Computed values

Zn/Ge co-doped zinc-blende GaN (16.7% Zn and 16.7% Ge, as fractions of cation sites), unstressed, disorder represented by a single Ga₃₂Zn₈Ge₈N₄₈ quasirandom cell / r2SCAN+rVV10 / effective coordination number (ECN) of N 3.9 / average bond length l_av of N 1.937 Å
zinc blende AlN with Sr on 8.33% of the cation sites and Zr on 8.33% of the cation sites, stress-free, one quasi-random Al40Sr4Zr4N48 cell / r2SCAN+rVV10 / effective coordination number (ECN) of N 3.7 / average bond length l_av of N 1.919 Å